DFT results

a-HfO₂ with a surface OH coverage of 6.7 per nm², reaction C3H7O* + H2O → iPrOH + OH* at a full inhibitor layer of isopropanol (bound by iPrOH + OH* → C3H7O* + H2O; 5.0 per nm²), 1.19 nm² cell
functional: HSE06-D3(BJ)//r²SCAN+rVV10
remark: r2SCAN+rVV10 missed its lab check on layers' densities and losses; one patch of a glass that a learned potential made; other bonds change too; the product isn't quite the equation's
energy of the separated products relative to the separated reactants: 0.15 eV